With r2SCAN molecular dynamics, we obtain for one impact of a neutral 25 eV Ar atom on fluorinated monoclinic HfO$_{2}$(-111) surface with 18.3 F atoms per nm² (polar angle 0°, incoming line 1.88 Å from F (1.8 Å above top) and 1.18 Å from F (1.2 Å above top), 0 K substrate, depths below the host's highest atom, negative above it) (remark: one trajectory, not a mean) a shortest projectile–atom distance in the 37.9 fs snapshot of 2.01 Å, a shortest projectile–atom distance in the 71.5 fs snapshot of 2.39 Å, a shortest projectile–atom distance in the 130.7 fs snapshot of 2.74 Å, a shortest projectile–atom distance in the 157.1 fs snapshot of 2.63 Å, a shortest projectile–atom distance in the 184.1 fs snapshot of 2.56 Å and a shortest projectile–atom distance in the 237.9 fs snapshot of 3.42 Å.
Calculations on the band of the C-H stretch of CH bonded to two O (one mode per cell) at the reacting site after the step O-HfCl3* + HCOOH → O-HfCl2(O2CH)* + HCl (earlier: HfCl4 binds at O-H and loses Cl as HCl) on α-cristobalite SiO$_{2}$(101) with a single-silanol density of 4.9 nm⁻² (in-plane cell area of 1.6 nm²) with r2SCAN+rVV10 (remark: such values missed their lab check in r2SCAN+rVV10; the product may have lower forms) yield a wave number (harmonic) of 3067 cm^-1, an anharmonic vibrational frequency in the Morse approximation of 2938 cm^-1 and a harmonic vibrational frequency upon H-to-D isotopic substitution of 2275 cm^-1.